First-principles data

| Formula | Symmetry | Case | Functional | Remark | Result |
|---|---|---|---|---|---|
| intermetallic Rh2Pd13 | P-1, triclinic | Au_Rh center, 1 in 4 | DFT (r2SCAN) | doubtful: the run may have ended in a false, metastable or unconverged electronic or spin state | near-Fermi-level density of states (DOS, window half-width ≈ 0.4 eV) 1.607 states/eV per atom |
| LaV2Si2C | P4/mmm, tetragonal | neutral Vac_V center, 24-atom cell | hybrid DFT (HSE06) | - | spin polarisation in the vicinity of the Fermi level -2.90 %; total magnetization of the cell 5.416 μ_B; largest local magnetic moment (spin contribution) 0.829 μ_B |
| Cd5ZnS5Te | P3m1, trigonal | Ga_Cd center (site 1 of 5), 1 in 20 | SCAN+rVV10 | doubtful: the moment doesn't fit the electron count, so bands are partly filled on this k-mesh | total magnetization of the cell 0.556 μ_B; largest local magnetic moment (spin contribution) 0.098 μ_B |
| Sc3Ag3Te4Se2 | C2/m, monoclinic | - | PBE0 | - | calculated energy band gap 1.71 eV |
| intermetallic Mg2Co3Ga | - | (10-10)-cut slab, about 8 Å thick (on the ordered crystal's own axes), with Cu for the outermost Co | DFT (r2SCAN) | - | magnetic moment per atom 0.60 μB per atom |
| NbSnS2Se2 | P-3m1, trigonal | Sb_Sn center, 1 in 4 | r²SCAN+SOC | doubtful: it includes the strain energy of another functional's geometry | substitution energy E_sub 1.23 eV |
| intermetallic Ta3W3Mo | R3m, rhombohedral | - | SCAN+rVV10 | - | near-Fermi-level density of states (DOS, window half-width ≈ 0.4 eV) 0.579 states/eV per atom |
| cubic CaZrF6 | - | (001) slab, 8.5 Å film | DFT (LDA) | - | conduction band minimum below the vacuum level 3.02 eV |
| scandium zirconium nitride (Sc2ZrN3) | Immm, orthorhombic | (001) slab, 19.1 Å film | DFT-PBEsol | - | γ_surf 2.75 J/m² |
| intermetallic Au8AgIn2 | Immm, orthorhombic | - | DFT (r2SCAN) | - | lattice constant a 4.030 Å; lattice parameter b 8.629 Å; cell length c 12.00 Å |
| intermetallic IrRh6Co7 | P3m1, trigonal | Cu_Co center (site 7 of 7), 4.76% Cu | DFT (LDA) | - | near-Fermi-level density of states (DOS, window half-width ≈ 0.4 eV) 1.348 states/eV per atom; spin polarisation in the vicinity of the Fermi level -4.08 %; total magnetization of the cell 36.33 μ_B; largest local magnetic moment (spin contribution) 1.655 μ_B |
| hafnium zirconium carbide (HfZrC2) | P-3m1, trigonal | neutral V_Zr center (site 1 of 2), 36-atom cell, from the pure elements | PET-OMat-S (machine-learned potential) | - | E_f 8.90 eV |